Calculated properties

Within r²SCAN with spin-orbit coupling, self-consistent, Ba3FeO7Os in I4mm, tetragonal is found to have a self-consistent r2SCAN magnetocrystalline anisotropy constant K of 5.96 MJ/m³ and an E_MCA per magnetic atom (self-consistent r2SCAN+SOC) of 3.274 meV.